DFT results

Formula; Symmetry; Method; Remark; Energy of formation [eV per atom]
SnCuPF; P4/mmm, no. 123; DFT-PBEsol; -; -0.7
Nb3ZrN4; Pm-3m, no. 221; DFT-PBEsol; doubtful: it includes the strain energy of another functional's geometry; -1.4
ZrTiN2; P4/mmm; DFT-PBE; -; -1.8
CuNbO3; R-3c, no. 167; SevenNet-0 (machine-learned potential); -; -1.8